At the r²SCAN level, a (100)-oriented N1 Ti2 surface in P4₂/mnm (anti-rutile-type structure, 19.7 Å slab, relaxed in the 1×1 cell, cut between atomic planes 0.46 Å apart, with Ti outermost on both sides) (remark: r2SCAN probably overstates the clean faces' magnetism) shows a work function φ of 3.59 eV. At the RPBE level, Cr-substituted Al(111) with 25% Cr in the first atomic layer (remark: the added element's arrangement is assumed) shows a work function φ of 4.02 eV. According to r²SCAN, brittle cleavage along a (100) sheet of Cl solutes occupying N lattice sites in N1 Ti1 in Fm-3m (Cl at 2.79 atoms per nm² = 1 per 4 primitive cells of the plane, no net charge, cut between atomic planes spaced 2.12 Å, Ti+N on both sides, relaxed cleaved surface carrying Cl) has a work function φ (of the face with Cl) of 3.37 eV. At the r²SCAN level, a (100)-oriented Pd1 Si1 surface in Pnma (MnP-type structure, axes b < a < c, 16.7 Å slab, a corrugated cut whose sides interlock by 0.03 Å, with Pd outermost on both sides, reconstructed in a cell of 6.13 × 6.91 Å) shows a work function φ of 4.93 eV.